DFT results

## tetragonal UMn₄P₂ (space group P4₂/mnm, No. 136)
r²SCAN results
total magnetic moment per atom: 0.00 Bohr magnetons per atom

## monoclinic Cs₄NiO₂Cl₃ (space group P2₁/m, No. 11)
r²SCAN+U results
remark: the magnetic order is undecided
total magnetic moment per atom: 0.10 Bohr magnetons per atom

## orthorhombic HfSe₅ (space group Cmcm, No. 63)
r²SCAN+rVV10 results
total magnetic moment per atom: 0.00 Bohr magnetons per atom

## triclinic KAgC₂O₅ (space group P-1, No. 2)
r²SCANh results
total magnetic moment per atom: 0.00 Bohr magnetons per atom

## monoclinic Na₇Fe₂O₆ (space group P2₁/m, No. 11)
r²SCAN results
total magnetic moment per atom: 0.07 Bohr magnetons per atom

## tetragonal Nd₂CrN₃S (space group P4/nmm, No. 129)
r²SCAN results
remark: 4f moments left out
total magnetic moment per atom: 0.00 Bohr magnetons per atom

## rhombohedral Ta₃C₂ (space group R-3m, No. 166)
r²SCAN+rVV10 results
total magnetic moment per atom: 0.00 Bohr magnetons per atom

## cubic Mg₆Ni₈Zn₈Ge₇ (space group Fm-3m, No. 225)
r²SCAN results
total magnetic moment per atom: 0.00 Bohr magnetons per atom

## monoclinic Fe₂(PO₄)F₃ (space group C2, No. 5)
PBE results
total magnetic moment per atom: 0.00 Bohr magnetons per atom

## orthorhombic KBBr₄ (space group Cmcm, No. 63)
PBE results
total magnetic moment per atom: 0.00 Bohr magnetons per atom

## rhombohedral MnScAlO₄ (space group R3m, No. 160)
r²SCAN+U+rVV10 results
total magnetic moment per atom: 0.00 Bohr magnetons per atom

## tetragonal VFePt₂ (space group P4/mmm, No. 123)
PBE results
total magnetic moment per atom: 0.00 Bohr magnetons per atom

## tetragonal MgTi₂O₄ (space group P-4m2, No. 115)
PBE results
total magnetic moment per atom: 0.08 Bohr magnetons per atom

## tetragonal Pt₂IrO₄ (space group P4₂/mmc, No. 131)
r²SCAN results
total magnetic moment per atom: 0.18 Bohr magnetons per atom

## monoclinic Cu₂FeGaS₄ (space group C2, No. 5)
r²SCAN+rVV10 results
total magnetic moment per atom: 0.00 Bohr magnetons per atom

## spinel cadmium dichromium tetraoxide
r²SCAN+rVV10 results
total magnetic moment per atom: 0.00 Bohr magnetons per atom

## monoclinic KMnF₆ (space group C2/m, No. 12)
r²SCAN+U results
total magnetic moment per atom: 0.25 Bohr magnetons per atom

## orthorhombic sodium manganese(III) oxide (space group Cmcm, No. 63)
r²SCAN+U+rVV10 results
total magnetic moment per atom: 0.00 Bohr magnetons per atom

## B1 aluminium nitride
HSE06 results
total magnetic moment per atom: 0.00 Bohr magnetons per atom

## monoclinic PaN₂ (space group C2/m, No. 12)
r²SCAN results
total magnetic moment per atom: 0.00 Bohr magnetons per atom

## Ca2NiO2Br2 (space group I4/mmm)
r²SCAN+rVV10 results
total magnetic moment per atom: 0.00 Bohr magnetons per atom

## trigonal KNa₅O₃ (space group P3m1, No. 156)
HSE06 results
total magnetic moment per atom: 0.00 Bohr magnetons per atom

## L12 NbRu₃
r²SCAN results
total magnetic moment per atom: 0.00 Bohr magnetons per atom

## 1T-vanadium dibromide
r²SCAN+U results
total magnetic moment per atom: 0.00 Bohr magnetons per atom

## BaMgS2 (space group P212121)
r²SCAN results
total magnetic moment per atom: 0.00 Bohr magnetons per atom

## tetragonal MnSiO₂(OH)₂ (space group P4₂cm, No. 101)
PBE results
total magnetic moment per atom: 0.00 Bohr magnetons per atom

## hexagonal ThZnGe (space group P6₃/mmc, No. 194)
PBE results
total magnetic moment per atom: 0.00 Bohr magnetons per atom

## hexagonal YPt₂Ga (space group P6₃/mmc, No. 194)
PBE results
total magnetic moment per atom: 0.00 Bohr magnetons per atom

## orthorhombic TiVO₄ (space group Imm2, No. 44)
r²SCAN+rVV10 results
total magnetic moment per atom: 0.17 Bohr magnetons per atom

## rhombohedral Gd₄Co₃Al₅ (space group R-3m, No. 166)
r²SCAN results
total magnetic moment per atom: 0.00 Bohr magnetons per atom

## Mn2Fe5As4 (space group P4mm)
r²SCAN results
total magnetic moment per atom: 0.00 Bohr magnetons per atom

## monoclinic Hg₃Mn₂S₃ (space group Cm, No. 8)
r²SCAN+rVV10 results
total magnetic moment per atom: 0.00 Bohr magnetons per atom